* D022 NbNi3: r2SCAN highest lattice vibrational frequency 264 cm⁻¹, ⟨ωph⟩ 192 cm⁻¹, Debye temperature θD from the average phonon frequency 368 K, widest gap in the phonon density of states 0 cm⁻¹, ZPVE 35.6 meV/atom, specific heat at constant volume at 298 K 0.344 kJ/(kg K)
* CuVO3F (P-1), at 600 kelvin: r2SCAN lattice thermal conductivity along the a axis 3.8 W/m-K, lattice thermal conductivity κl in the b direction 2.7 W/m-K, c-axis phonon thermal conductivity kph 3.8 W/m-K